Simulation summary

Q: What does r2SCAN-D4//ωB97X-D3(BJ) give for the electron-capture-induced dissociation of vapor-phase Mo(N2) into N2 and Mo⁻ (remark: not checked against measurements)?
A: The 0 K thermochemical threshold energy is -0.31 eV.

Task: estimate the ωB97M-V//ωB97X-D3(BJ) result for the gas-phase electron-impact dissociative ionization e + TiF(OH)2 → TiF(OH)⁺ + OH + 2e (remark: not checked against measurements).
Answer: 0 K thermochemical threshold energy 12.36 eV

Q: What does B2GP-PLYP-D3(BJ)//ωB97X-D3(BJ) give for the gas-phase dissociative ionization e⁻ + ZnH(NEtMe) → ZnH⁺ + NEtMe + 2 e⁻ (remark: not checked against measurements)?
A: The 0 K thermochemical threshold energy is 10.91 eV.

Task: estimate the ωB97M-V//ωB97X-D3(BJ) result for the gas-phase dissociative ionization e⁻ + SnCl(NMe2)2 → SnCl(NMe2)⁺ + NMe2 + 2 e⁻ (remark: not checked against measurements; a structure keeps a stray imaginary mode).
Answer: 0 K thermochemical threshold energy 8.50 eV

Q: What does ωB97M-V//ωB97X-D3(BJ) give for the gas-phase ion-pair formation e⁻ + CrOF4 → CrF4⁻ + O⁺ + e⁻ (remark: not checked against measurements; far from the other functionals)?
A: The 0 K thermochemical threshold energy is 11.38 eV.

Q: What does B2GP-PLYP-D3(BJ)//ωB97X-D3(BJ) give for the gas-phase dissociative electron attachment e⁻ + Me2SO → CH3SO + CH3⁻ (parent molecule: dimethyl sulfoxide) (remark: not checked against measurements)?
A: The 0 K thermochemical threshold energy is 2.20 eV.

Task: estimate the ωB97M-V//ωB97X-D3(BJ) result for the gas-phase ion-pair formation e⁻ + SiHEt → SiEt⁺ + H⁻ + e⁻ (remark: not checked against measurements).
Answer: 0 K thermochemical threshold energy 9.07 eV

Task: estimate the CCSD(T)//ωB97X-D3(BJ) result for the gas-phase electron-impact dissociative ionization e + Ir(SiH3)(CO) → Ir(CO)⁺ + SiH3 + 2e (remark: not checked against measurements; includes a large, rough spin-orbit shift).
Answer: 0 K thermochemical threshold energy 11.60 eV

Q: What does r2SCAN-D4//ωB97X-D3(BJ) give for the gas-phase dissociative electron attachment e⁻ + Zr(MeCp)Me → ZrMe⁻ + MeCp (remark: not checked against measurements)?
A: The 0 K thermochemical threshold energy is 3.71 eV.

Task: estimate the PBE0-D3(BJ)//ωB97X-D3(BJ) result for the gas-phase dissociative ionization e⁻ + TaF5(PMe3) → TaF5 + PMe3⁺ + 2 e⁻ (remark: not checked against measurements).
Answer: 0 K thermochemical threshold energy 8.87 eV

Q: What does PBE0-D3(BJ)//ωB97X-D3(BJ) give for the PH + H⁺ + 2e⁻ channel in the electron ionization of gas-phase PH2 (remark: not checked against measurements)?
A: The 0 K thermochemical threshold energy is 16.83 eV.

Q: What does r2SCAN-D4//ωB97X-D3(BJ) give for the gas-phase ion-pair formation e⁻ + SnCl4(OMe2) → SnCl3(OMe2)⁺ + Cl⁻ + e⁻ (remark: not checked against measurements)?
A: The 0 K thermochemical threshold energy is 6.85 eV.